Simulation summary

Within vdW-DF-cx, a neutral C interstitial defect in MnAu5Cu (P4/mmm, no. 123) (28-atom host supercell, chemical potentials taken from the elemental phases) (remark: doubtful: it includes the strain energy of another functional's geometry) is found to have a defect formation energy of 2.95 eV.
Within MS2, a neutral In antisite on the Al site (site 2 of 2) in ordered Sc0.2In0.4Al0.4N (Cm, no. 8) (30-atom host supercell, chemical potentials taken from the elemental phases) (remark: doubtful: it includes the strain energy of another functional's geometry) is found to have a defect formation energy of 2.95 eV.
A neutral Rb vacancy (11-fold site) in Rb4CuSi2O7 (P-1, no. 2) (28-atom host supercell, chemical potentials taken from the elemental phases) was studied in MACE-MPA-0 (machine-learned potential), where its defect formation energy equals 2.69 eV.
Within optB88-vdW, a neutral B interstitial in MoIr6Rh (P-6m2) (24-atom cell, from the pure elements) (remark: doubtful: it includes the strain energy of another functional's geometry) is found to have a defect formation energy of 2.02 eV.
A neutral C interstitial defect in HfZr2Ti3N6 (P2/m, no. 10) (24-atom host supercell, chemical potentials taken from the elemental phases) was studied in r²SCAN+SOC (remark: doubtful: it includes the strain energy of another functional's geometry), where its defect formation energy equals 3.45 eV.
Within LAK, a neutral Sb vacancy in ordered In0.25Ga0.5Al0.25Sb (I-42m, no. 121) (32-atom host supercell, chemical potentials taken from the elemental phases) (remark: doubtful: it includes the strain energy of another functional's geometry) is found to have a defect formation energy of 2.63 eV.
A neutral Si vacancy in Ti2PdSi2 (P4/mbm) (30-atom cell, from the pure elements) was studied in MS-B86bl (remark: doubtful: it includes the strain energy of another functional's geometry), where its defect formation energy equals 2.46 eV.
A neutral La vacancy (17-fold site) in La4NiGa3 (Pmm2, no. 25) (32-atom host supercell, chemical potentials taken from the elemental phases) was studied in r²SCAN, where its defect formation energy equals 2.54 eV.
Within SevenNet-l3i5 (machine-learned potential), a neutral Ni vacancy (next to 8 Al, 1 Ir and 5 Ni) in IrPt2Ni3Al6 (P4mm, no. 99) (48-atom host supercell, chemical potentials taken from the elemental phases) is found to have a defect formation energy of 0.92 eV.
A neutral Ge interstitial in SnGe4O9 (C2, no. 5) (28-atom host supercell, chemical potentials taken from the elemental phases) was studied in GGA-PBEsol, where its defect formation energy equals 1.43 eV.
A neutral Ge vacancy (site 1 of 5) in SnGe7Se7Te (Pmm2) (32-atom cell, from the pure elements) was studied in LDA (remark: doubtful: it includes the strain energy of another functional's geometry), where its defect formation energy equals 0.88 eV.
Within MACE-MPA-0 (machine-learned potential), a neutral Cu vacancy (site 1 of 2) in Cu3SbTe4 (I-42m) (40-atom cell, from the pure elements) is found to have a defect formation energy of 0.44 eV.
A neutral C interstitial defect in TiVW4N6 (Pm, no. 6) (24-atom host supercell, chemical potentials taken from the elemental phases) was studied in PET-OMat-S (machine-learned potential), where its defect formation energy equals 4.88 eV.
A neutral Sr vacancy (site 2 of 2) in Sr2LaInTe4 (P2/m, no. 10) (32-atom host supercell, chemical potentials taken from the elemental phases) was studied in GGA-PBEsol, where its defect formation energy equals 3.73 eV.
Within r²SCAN, a neutral Ti interstitial in Ti6N2O (P-31m, no. 162) (27-atom host supercell, chemical potentials taken from the elemental phases) (remark: doubtful) is found to have a defect formation energy of 5.22 eV.
A neutral Ca antisite on the Pd site in CaPd2O4 (I4_1/a, no. 88) (28-atom host supercell, chemical potentials taken from the elemental phases) was studied in AM05 (remark: doubtful: it includes the strain energy of another functional's geometry), where its defect formation energy equals -2.99 eV.